First-principles data

crystal & space group & method & energy of mixing from Cd2Zn3S2Te3 and Cd2Zn3Se2Te3 in the R3m structure [meV/atom] \\
\hline
Cd4Zn6Se3STe6 & Cm & PBEsol & 5.112 \\